According to DFT-PBEsol, the band of the O-H stretch of OH bonded to In (one mode per cell) at the reacting site after the step In-O-H* + HfCl4 → In-O-HfCl3* + HCl (earlier: InMe3 binds at O-H and loses Me as CH4, then H2O replaces the grafted group's Me with OH, releasing CH4 (twice)) on α-cristobalite SiO2(101) surface with 4.9 single silanol groups per nm² (1.6 nm² cell) (remark: not checked against measurements; another conformer than in r2SCAN+rVV10; the product may have lower forms) has an IR intensity per cell from the dynamic dipole normal to the surface of 15 km/mol.